Calculated properties

When a Ga atom (bonded to 5 O; 3.95 Å from the defect) (the lower in coupling of 2 such) at an O vacancy holding one H (charge +1; as H on metal; the missing O was bonded to 1 In, 1 Ga and 1 Zn; nearest metals In at 1.7 Å, Zn at 2.1 Å, Ga at 2.4 Å, In at 3.2 Å and In at 3.4 Å) in a-In–Ga–Zn–O with cation ratio In:Ga:Zn = 2:3:1 is calculated with HSE06 on r2SCAN geometries (remark: such values missed their lab check; a learned potential made the glass; includes a lasting rearrangement of the glass), the ⁷¹Ga quadrupolar coupling constant C_Q is -21.3 MHz.

When a Ga atom (bonded to 4 O; to 5 O without the defect; 2.33 Å from the defect) at an O vacancy (charge 0; the missing O was bonded to 1 In and 3 Ga; nearest metals Ga at 1.4 Å, In at 2.0 Å, Ga at 2.3 Å, Ga at 2.6 Å and Ga at 3.5 Å) in amorphous In-Ga-Zn oxide (In:Ga:Zn = 1:2:1) is calculated with LAK on r2SCAN geometries (remark: such values missed their lab check; a learned potential made the glass), the ⁷¹Ga quadrupolar coupling constant C_Q is -7.6 MHz.

When a Ga atom (with a share of the trapped electrons; neighbours O at 1.90, 1.93 and 1.95 Å; nearest metal Ga at 2.41 Å; 3.92 Å from the defect) at interstitial H (charge -1; as a hydroxyl; nearest metals Zn at 2.5 Å, Ga at 2.5 Å, Ga at 2.6 Å, Ga at 2.6 Å and Ga at 2.8 Å) in amorphous gallium-zinc oxide (5:1 Ga:Zn) is calculated with r2SCAN (remark: such values missed their lab check; a learned potential made the glass; metals trap two of the electrons), the ⁷¹Ga quadrupolar coupling constant C_Q is -28.7 MHz and the ηQ is 0.27.

When a Ga atom (bonded to 4 O at 1.83 to 1.87 Å) (the lower in coupling of 2 such) in amorphous indium-gallium oxide (1:2 In:Ga) (pristine structure from quench run 6) is calculated with HSE06 on r2SCAN geometries (remark: such values missed their lab check; a learned potential made the glass), the ⁷¹Ga quadrupolar coupling constant C_Q is -13.6 MHz.